DFT results

electron-impact fragmentation of CFBrI gas into the cation CFI⁺ and the atomic anion Br⁻
functional: PBE0-D3(BJ)//ωB97X-D3(BJ)
remark: not checked against measurements
thermodynamic threshold energy at 0 K: 8.19 eV

TiAlN2 (space group I41/amd), Mn migration by the vacancy mechanism, an ordered alloy, on N's site, paired with a vacancy of N
functional: r2SCAN meta-GGA
Bader atomic charge of manganese in the transition-state configuration: -1.54 e
transition-state manganese magnetic moment: 0.0 μB
transition-state relaxation volume: 16.1 Å³
shortest Mn–N separation in the transition-state geometry: 1.87 Å
shortest Mn–Ti separation in the transition-state geometry: 1.99 Å
shortest Mn–Al separation in the transition-state geometry: 2.22 Å

bare Cu(111) versus methylated amorphous SiO2 (a model of SiOCH), with 2.8 Si-CH3 and 1.4 OH per nm², initial uptake of RuO4 after the inhibitor (dimethylamino)dimethyl(octyl)silane (100 Pa; a full layer wherever it stays), partial pressure of the precursor: 10 Pa
functional: transition-state theory on r2SCAN+rVV10 (no better than guessing on published processes)
remark: this method missed its lab check on sticking probabilities; first steps on ideal surfaces, not a film's selectivity; one patch of a glass that a learned potential made; the limits are for a further step that takes 1 s or no time; the slab may have a lower form; this approach missed its lab check on selectivity; uptake on Cu(111) may be too high; uptake on SiOCH may be too low
lower estimate of log10 of the relative uptake rate, Cu(111) vs. SiOCH, at T = 350 °C: 7.6
upper bound for the uptake rate on Cu(111) relative to that on SiOCH, as log10, at 350 °C: 10.5

Si-substituted Pca2₁ HfO2, 6.25% of cation sites, film orientation (111), biaxial strain -1%, alloy model: one Hf30Si2O64 SQS, domain state: single, tensor axes: 1 = long axis, 3 = P direction from the fluorite reference
functional: r2SCAN+rVV10
remark: not checked against measurements
piezoelectric charge constant d33,f of a clamped film, perpendicular to the film plane: -2.92 pm/V